Calculated properties

At the r²SCAN level, one F atom captured by the N monovacancy in molybdenum mononitride (MoN) [Pnma] (remark: not checked against measurements) shows a log₁₀(N_vac/N_host) for a trapped F fraction of 0.5 at T = 100 °C of -50.8, a log₁₀(N_vac/N_host) for a trapped F fraction of 0.5 at T = 400 °C of -28.5 and a log₁₀(N_vac/N_host) for a trapped F fraction of 0.5 at T = 800 °C of -18.2.